Computed values

| Crystal | System | Method | Remark | Oxygen-17 isotropic hyperfine coupling (HFC) [MHz] | ¹⁷O hyperfine tensor eigenvalue closest to zero [MHz] | ¹⁷O hyperfine principal value (intermediate in magnitude) [MHz] | Largest-magnitude principal component of the oxygen-17 hyperfine interaction [MHz] |
|---|---|---|---|---|---|---|---|
| a-InGaZnO4 | O atom (neighbours Ga at 1.83 Å (which has 3 O), Zn at 1.91 Å (4 O), Zn at 1.97 Å (4 O); 3.16 Å from the defect) at an O vacancy holding one H (charge 0; as H on metal; the missing O was bonded to 1 Ga and 2 Zn; nearest metals Ga at 1.9 Å, Zn at 1.9 Å, Zn at 2.2 Å, Zn at 3.4 Å and Ga at 3.8 Å) | HSE06 on r2SCAN geometries | not checked against measurements; a learned potential made the glass; it may ionize in a larger cell; this form is never the stable one in HSE06 | -88.0 | -78.0 | -79.0 | -108 |
| a-InZnO (In:Zn = 2:1) | O atom (neighbours Zn at 2.09 Å (which has 5 O), Zn at 2.14 Å (5 O), In at 2.22 Å (6 O), In at 2.25 Å (5 O); 2.76 Å from the defect) at an O vacancy with one H 3.6 Å away (charge 0; as H on metal; the missing O was bonded to 3 In; the metals nearest to the vacant site are In at 2.0 Å, In at 2.0 Å, In at 2.7 Å, In at 3.4 Å and In at 3.5 Å) | r²SCAN | not checked against measurements; a learned potential made the glass; it may ionize in a larger cell; this form is never the stable one in HSE06 | -39.2 | -29.5 | -30.0 | -58.1 |